Simulation summary

- monoclinic Ag₂N₂C₂SO (Pm, no. 6): rVV10 (remark: doubtful: the cell and its end members may not have kept one structure) energy of mixing from AgNCO and AgNCS in the P21/m structure 29.57 meV/atom